Computed values

- hydroxylated monoclinic HfO2(-111), with 2.3 terminal OH and 2.3 bridging OH per nm², surface Hf atom (bonded to 6 O, and to N of the adsorbate; 1.8 Å below the adsorbate-free surface's top heavy atom; one of 2 alike) beside the adsorbed product of the step O-H* + Mo(NtBu)2(NMe2)2 → O-Mo(NtBu)2(NMe2)* + HNMe2, coverage 0.76 per nm²: HSE06 ΔSCF on r2SCAN+rVV10 geometries (remark: its lab check passed, but had no case like this; its calibration, in a metal, may not carry over; the product may have lower forms; less sure for a transition metal in a compound) hafnium 4f7/2 ionisation energy referred to the adsorbate-free surface's vacuum level after calibration against a single measured line 21.35 eV